Simulation summary

- Ca7ZnSc16Se32 (space group C2/m): HSEsol net magnetization 0.00 μB per atom